DFT-PBE gives a neutral Zn vacancy in ZnSiAs2 (I212121) (under -1% of biaxial strain in the (100) plane (on the ordered crystal's own axes), 32-atom cell, from the pure elements) (remark: doubtful: it includes the strain energy of another functional's geometry) an E_f of 1.78 eV.
DFT-PBE gives a neutral N vacancy (site 2 of 2) in delta-MoN (P63mc) (32-atom cell, N-rich) an E_f of 1.76 eV.
DFT-PBE gives a neutral Pt self-interstitial in PtTe2 (P-3m1) (27-atom cell, Te-rich) (remark: doubtful: it includes the strain energy of another functional's geometry) an E_f of 2.77 eV.
MACE-MPA-0 (machine-learned potential) predicts that a neutral O vacancy in La2O2S (C2/m) (under +1.2% of biaxial strain in the (10-10) plane, 30-atom cell, from the pure elements) has an E_f of 6.28 eV.
DFT-PBE predicts that a neutral Pb vacancy in PbMoO4 (C2/c) (24-atom cell, from the pure elements) (remark: doubtful: it includes the strain energy of another functional's geometry) has an E_f of 5.32 eV.
r2SCAN+rVV10 gives a neutral Ge interstitial in GeBi2Se4 (R3m) (28-atom cell, from the pure elements) (remark: doubtful) an E_f of 1.88 eV.
PET-OMat-S (machine-learned potential) predicts that a neutral Ru antisite on the Mo site in CoMo2Ru (P4/mmm) (32-atom cell, from the pure elements) has an E_f of -0.04 eV.
DFT (LDA) gives a neutral O vacancy in stishovite (SiO2) (P42/mnm) (24-atom cell, O-rich) (remark: doubtful: it includes the strain energy of another functional's geometry) an E_f of 7.35 eV.
DFT-PBE predicts that a neutral Mg vacancy in In3MgPt2 (R3m) (24-atom cell, from the pure elements) has an E_f of 2.05 eV.
DFT-PBEsol predicts that a neutral Ta self-interstitial in alpha-Ta (32-atom cell, from the pure elements) has an E_f of 7.02 eV.
RPBE predicts that a neutral H vacancy (site 2 of 2) in H6KLaZn (P3m1) (54-atom cell, from the pure elements) (remark: doubtful: it includes the strain energy of another functional's geometry) has an E_f of 0.86 eV.
MACE-MPA-0 (machine-learned potential) predicts that a neutral Si antisite on the Co site in CoIrSi2 (P21) (32-atom cell, from the pure elements) has an E_f of 2.93 eV.
DFT-PBEsol predicts that a neutral Ag vacancy in AgNaSe (P4/nmm) (24-atom cell, from the pure elements) has an E_f of 0.59 eV.
SevenNet-l3i5+D3(BJ) (machine-learned potential) predicts that a neutral Al-on-Te antisite in Al2CTe (R3m) (64-atom cell, from the pure elements) has an E_f of 0.69 eV.
DFT (LDA) predicts that a neutral Se vacancy (next to 3 W) in MoWSe4 (P-6m2) (24-atom cell, from the pure elements) (remark: doubtful: it includes the strain energy of another functional's geometry) has an E_f of 3.25 eV.
MACE-MPA-0 (machine-learned potential) predicts that a neutral Si antisite on the Mo site in C2MoSi (P-4m2) (32-atom cell, from the pure elements) has an E_f of -0.79 eV.